Simulation summary

[HSE06] NaBC2O6 [C2, No. 5]: ratio of minimum linear compressibility to volume compressibility = -40.8 %, smallest directional shear modulus = 0.8 GPa